Simulation summary

At the r2SCAN meta-GGA level, an extra Ir atom in amorphous LaAlO3 (charge +1, mean over cells) (remark: a learned potential made the glass) shows a Bader charge of Ir (at the start of migration) of 0.43 e, a net spin moment (at the start of migration) of 0.0 μB, a distance from Ir to its nearest atom (at the start of migration) of 2.02 Å and a strain energy of the glass (at the start of migration) of 2.17 eV.
At the r2SCAN meta-GGA level, substitutional iridium on the ruthenium site in RuTi (space group Pm-3m) shows a Bader charge of Ir of -1.91 e, a magnetic moment of Ir of 0 μB, a relaxation volume of 0.4 Å³, a shortest Ir-Ti distance of 2.68 Å and a shortest Ir-Ru distance of 3.06 Å.
At the r²SCAN on r²SCAN+rVV10 geometries level, a surface Ir atom (bonded to 9 Ir, and to Cl and Si of the adsorbate; 0.1 Å above the adsorbate-free surface's top heavy atom) beside intact adsorbed SiCl2 on uncovered (111) face of iridium (coverage 0.98 × 10¹⁴ cm⁻²) (remark: at best metastable, as a reacted form is lower) shows a Bader charge of Ir (ground state) of 0.04 e and a Bader charge of Ir (with the core hole, counting its charge) of -0.11 e.
At the r2SCAN meta-GGA level, an excess Ir atom in non-crystalline Si<sub>4</sub>O<sub>5</sub>N<sub>2</sub> (charge state q = +3, lowest-energy site per supercell, averaged over supercells) (remark: a learned potential made the glass) shows a Bader charge of Ir of 0.95 e and a net spin moment of 0.0 μB.
According to r2SCAN meta-GGA, an excess Ir atom in non-crystalline Zn<sub>2</sub>SiO<sub>4</sub> (charge state q = +2, lowest-energy site per supercell, averaged over supercells) (remark: a learned potential made the glass) has a Bader charge of Ir of 0.92 e and a net spin moment of 1 μB.
According to r2SCAN meta-GGA, substitutional iridium on the nitrogen site in MoN (space group Pnma) has a Bader charge of Ir of -0.95 e, a magnetic moment of Ir of 0 μB, a relaxation volume of 15.3 Å³, a shortest Ir-Mo distance of 2.36 Å and a shortest Ir-N distance of 2.89 Å.
According to r2SCAN meta-GGA, Ir migration by the vacancy mechanism in HfC (space group Fm-3m) (on Hf's site, paired with a vacancy of Hf) has a Bader charge of Ir (at the transition state) of -0.10 e, a magnetic moment of Ir (at the transition state) of 0 μB, a relaxation volume (at the transition state) of 4.0 Å³ and a shortest Ir-C distance (at the transition state) of 1.97 Å.
According to r2SCAN meta-GGA, Ir migration by the interstitial mechanism in W2N (space group I41/amd) has a Bader charge of Ir (at the transition state) of -1.04 e, a magnetic moment of Ir (at the transition state) of 0 μB, a relaxation volume (at the transition state) of 27.4 Å³, a shortest Ir-W distance (at the transition state) of 2.24 Å and a shortest Ir-N distance (at the transition state) of 2.65 Å.
At the r2SCAN meta-GGA level, vacancy-mediated iridium diffusion in WSi<sub>2</sub> (space group I4/mmm) (begun from Ir on an Si site and an Si vacancy, lowest pair configuration with Ir relocated to an W site) shows a Bader charge of Ir (in the lowest state) of -1.80 e, a magnetic moment of Ir (in the lowest state) of 0 μB, a relaxation volume (in the lowest state) of 0.6 Å³, a shortest Ir-Si distance (in the lowest state) of 2.40 Å and a shortest Ir-W distance (in the lowest state) of 2.62 Å.
At the r2SCAN meta-GGA level, substitutional iridium on the niobium site in NbB<sub>2</sub> (space group P6/mmm) shows a Bader charge of Ir of -0.35 e, a magnetic moment of Ir of 0 μB, a relaxation volume of 2.3 Å³, a shortest Ir-B distance of 2.12 Å and a shortest Ir-Nb distance of 2.72 Å.
According to r2SCAN meta-GGA, Ir on W's site in WC (space group P-6m2) has a Bader charge of Ir of 0.27 e, a magnetic moment of Ir of 0 μB, a relaxation volume of -0.8 Å³, a shortest Ir-C distance of 2.21 Å and a shortest Ir-W distance of 2.84 Å.